First-principles data

BaCu(SO4)2 (P-1) was studied in r2SCAN shifted to the HSE06 gap, where its long-wavelength limit of the optical refractive index n∞ equals 1.67, its optical permittivity ε_opt equals 2.79, its refractive index n (λ = 589 nm) equals 1.69, its Δn(λ → ∞) equals 0.073, its birefringence at a wavelength of 589 nm equals 0.083 and its constringence equals 57. NpSc3Li4Se8 (R-3m) was studied in r2SCAN, where its conduction-band effective mass parallel to the ab plane equals 0.57 m_e and its me* along c equals 0.97 m_e.